Compound  Symmetry  Case  Functional  Result  expt.
intermetallic Rh3CuAl2  P-3m1, #164  -  RPBE  adsorption energy of H by RPBE -0.47 eV; adsorption energy of OH by RPBE -0.16 eV  -
lanthanum tantalum oxide (La6TaO12)  R-3, #148  -  r2SCAN meta-GGA  density 6.56 g/cm³; energy above competing phases 50 meV/atom; cohesive energy 6.98 eV/atom; states at Fermi level 0.52 per eV per atom  -
intermetallic Y6Co2Hg  Immm, #71  -  r2SCAN meta-GGA  formation energy -0.19 eV per atom  -
scheelite-type europium(II) molybdate  -  -  HSE06 hybrid DFT  calculated band gap 0.89 eV  -
ordered AgCd0.5Zn0.5  P4/mmm, #123  -  r²SCAN+rVV10  formation energy -0.06 eV per atom  -
K2SrTaNb5Cl18  P1  -  HSE06 hybrid DFT  calculated band gap 1.68 eV  -
iridium silicide (Ir3Si5)  P2_1/c, #14  Cu_i  the study of a defect (r²SCAN, against HSE06's band edges)  defect's formation energy in mid-gap, under the growth that favours it 0.36 eV; interstitial's formation energy in mid-gap, from its element 0.36 eV  -
bismuth thorium nitride (BiTh2N2)  I4/mmm, #139  (001) surface  r2SCAN meta-GGA  work function 5.08 eV  -
ordered Cd0.5Zn0.5Te0.25Se0.75  C2, #5  -  r²SCAN with spin-orbit coupling  band gap with spin-orbit coupling in r2SCAN 1.10 eV  -
Bi2AsS  R-3m, #166  -  r²SCAN+rVV10  calculated band gap 0.00 eV  -
intermetallic Tm3Mg2Al  P-3m1, #164  -  r2SCAN meta-GGA  density 6.55 g/cm³; energy above competing phases 8 meV/atom; states at Fermi level 0.78 per eV per atom  -
Hf2Sb3Te  Cm, #8  (010) surface  r2SCAN meta-GGA  adsorption energy of whole CO2 in r2SCAN -3.14 eV  -
Sc2Nb3Ge3  Amm2  (100) surface  r²SCAN+rVV10  surface energy 2.07 J/m²  -
cadmium zinc telluride (CdZn2Te3)  Imm2, #44  -  a fit to the RPA's screening (on r²SCAN's bands)  inverse range of the screening 1.15 Å⁻¹  -
FeCrTeO6  P42nm  (110) surface  the study of adsorption in HSE06+D4 (starting from r²SCAN's structures)  adsorption energy of OH by HSE06+D4 0.26 eV  -
half-Heusler LuPdBi  -  -  r²SCAN+rVV10  magnetic moment 0.00 μB per atom  -
Sr4TiN4  P-1  -  DD-r²SCANH with spin-orbit coupling  calculated band gap 2.38 eV  -
nickel palladium telluride (NiPd2Te2)  Ibam, #72  (010) surface, ISPIN = 1  r²SCAN+rVV10  work function 4.68 eV  -
kappa-phase Zr9Mo4O3  -  -  r2SCAN meta-GGA  magnetic moment 0.00 μB per atom  -
samarium palladium oxide (Sm2PdO4)  Cmce, #64  -  r2SCAN meta-GGA  volume 13.9 Å³ per atom  -
monoclinic silver antimony sulfide  C2/c, #15  -  r2SCAN meta-GGA  density 5.02 g/cm³; energy above competing phases -10 meV/atom; cohesive energy 3.09 eV/atom  density 5.25 g/cm³ (miargyrite)
PaMnSi2  Cmcm  -  r2SCAN meta-GGA  volume 17.0 Å³ per atom  -
barium magnesium phosphide (BaMg2P2)  P-3m1, #164  -  r²SCAN+rVV10  volume 24.9 Å³ per atom  -
hafnium niobium boride (HfNbB2)  Amm2, #38  -  DFT-LDA  formation energy -0.80 eV per atom  -
magnesium zinc iron oxide (Mg18Zn8FeO27)  C2/m, #12  -  r2SCAN meta-GGA  shear modulus 103 GPa; Young's modulus 258 GPa  -
RuTeSe  P213  -  r2SCAN meta-GGA  volume 20.0 Å³ per atom  -
magnesium chromium rhodium boride (Mg2CrRh5B2)  P4/mbm, #127  -  r2SCAN meta-GGA  shear modulus 91 GPa; Young's modulus 236 GPa  -
Ca7SbSi8Te8O48  P1, #1  -  r²SCANh  formation energy -2.20 eV per atom  -
D03 TaW3  -  -  r²SCAN+rVV10  shear modulus 132 GPa; Young's modulus 345 GPa  -
VReOF5·4H2O  P21  -  r²SCAN+U+rVV10  volume 8.9 Å³ per atom  -
Ba2Ge2Se5  Pnma, #62  (100) surface  r²SCAN+rVV10  surface energy 0.40 J/m²  -
beta-molybdenum diboride  -  -  r²SCAN+rVV10  calculated band gap 0.00 eV  MoB2 (hexagonal, P6/mmm): band gap 0 eV (metallic, no gap)